{"formula": "MgCa2TeO6", "sg": "C2/m", "xc": "DFT-r2SCAN", "average distance d_avg from Ca to the 12 nearest atoms [Å]": 2.765}